Simulation summary

In₂GaP₂As [#156] / DFT-LDA (remark: doubtful: it includes the strain energy of another functional's geometry) / formation enthalpy -0.3 eV/atom